First-principles data

With r2SCAN+rVV10, we obtain for RbSiF5 in P21, No. 4 a heat of formation of -3.4 eV per atom.
Calculations on Cu19Sn20I in P-3m1 with r2SCAN+rVV10 yield a heat of formation of 0.0 eV per atom.
With DFT (r2SCAN), we obtain for Al2TiO5 in P2/m a heat of formation of -3.3 eV per atom. As measured, Al2TiO5 (rhomb, Cmcm) has a formation enthalpy of -2607.1 kJ/mol (298 K).
Calculations on LaPbGe in Cmcm, No. 63 with DFT (r2SCAN) yield a heat of formation of -0.7 eV per atom.
With DFT (r2SCAN), we obtain for Y3Ni2Cu9 in Immm a heat of formation of -0.2 eV per atom.
With HSEsol, we obtain for Hg2Au11In11Se24 in P2, No. 3 a heat of formation of -0.4 eV per atom.
Calculations on Hf12TlC8Sb8 in R-3m, No. 166 with DFT (r2SCAN) yield a heat of formation of -0.8 eV per atom.
With r2SCAN+rVV10, we obtain for La4Zn3Sb8 in I-42m, No. 121 a heat of formation of -0.9 eV per atom.